r2SCAN gives trigonal Ti2Hf5C (P-3m1) a theoretical band-gap energy of 0.00 eV. HSE06 gives trigonal Cs2TeO3 (P321) a theoretical band-gap energy of 4.71 eV.